| formula | space group | theory | remark | highest optical phonon frequency at Γ [cm⁻¹] |
|---|---|---|---|---|
| MgLaPdAg | R3m | SevenNet-0 (machine-learned potential) | without LO-TO splitting | 227 |